formula  symmetry  theory  reflectance (450 nm) [%]  reflectance (550 nm) [%]  reflectance (633 nm) [%]  reflectance (650 nm) [%]
Y5RuAu2  Pbam  r²SCAN  43  47  49  50
La2IrTe  R-3m  r2SCAN+rVV10  45  37  38  36
titanium monofluoride (TiF)  #156  r2SCAN+U+rVV10  34  29  41  41
Cu6ZnIn  #187  r²SCAN  51  75  88  89
Ti6NiTe2  P-62m  r²SCAN  51  49  56  57
Y2Pd9In  P4/mmm  r²SCAN  56  54  51  51
Sr3RhIn3Sn2  P-62m  r²SCAN  48  49  56  56
LaPt4Cu  P-6m2  r²SCAN  56  59  59  60
Ta4MnCo  #97  r²SCAN  53  57  61  61
PrPtSn  #189  r²SCAN  47  49  54  53
La3MgAg4  P4/mmm  r²SCAN  54  61  63  63
La8Zn2Ge  #12  r²SCAN  63  66  65  65